DFT results

δ-ZnCl2(100), ligand transfer Cl* + H(Me2amd) → Me2amd* + HCl (Me2amd = N,N'-dimethylacetamidinate), which hands Me2amd to a top Zn atom (originally bonded to 4 Cl), 1.82 nm² cell
functional: r²SCAN+rVV10
remark: other bonds change too; the product has a lower form
bond length of the newly formed N–Zn bond in the product state: 1.99 Å

fluorinated wurtzite ZnO(10-10), with 11.9 F per nm², ligand transfer F* + Si(CH3)3(NMe2) → NMe2* + SiF(CH3)3, which hands NMe2 to a top Zn atom (originally bonded to 4 F and 1 O), 1.34 nm² cell
functional: r²SCAN+rVV10
remark: the surface is metastable, as it has a lower form
bond length of the newly formed N–Zn bond in the product state: 1.99 Å